Computed values

- D022-MgAl3 [I4/mmm]: r2SCAN mean atomic volume 17.3 Å³/atom
- GdOCl [P-6m2]: r2SCAN theoretical Eg (direct) 3.66 eV
- Ti2W4Al2C5 (titanium tungsten aluminum carbide) [#187]: r2SCAN formation enthalpy -0.42 eV atom⁻¹
- Cs3PtH5 [P4/mbm]: r2SCAN theoretical energy gap 2.44 eV
- ThTeIF [#11]: HSE06 theoretical Eg (direct) 2.56 eV
- SrAl2S4 (strontium aluminum sulfide) [#97]: HSE06 theoretical energy gap 4.95 eV
- CuAl3Te5 (copper aluminum telluride) [#1]: r2SCAN mean atomic volume 30.1 Å³/atom
- Pd-Tl-Pb-Bi compound PdTlPbBi [#36], NSP calculation: r2SCAN+rVV10 ρ_calc 11.65 g cm⁻³, cohesive energy (E_coh) 3.24 eV atom⁻¹, electronic DOS g(EF) 0.475 per eV per atom
- perovskite CsCaF3: r2SCAN mean atomic volume 18.4 Å³/atom
- Cl–Si–Si–Cl dimers: r2SCAN ΔSCF with a full core hole Si 2p core-level shift of the left atom 0.77 eV, ΔBE(Si 2p, right atom) 0.77 eV
- Th-Ir compound ThIr [#63], (010) slab: RPBE C adsorption energy (RPBE) 3.27 eV
- BeSbF5 [#85]: r2SCAN+rVV10 hole self-trapping energy 1.53 eV, energy of the self-trapped hole level above the valence band maximum 3.46 eV